At the r2SCAN level, Fe2Co3Pt2 (C2/m) (remark: doubtful: it relaxed to a cell whose proportions differ from the given one's by over 8%) shows a formation energy of -0.14 eV/atom. According to PBEsol, Bi2Si3S9 (No. 176) has a formation energy of -0.45 eV/atom.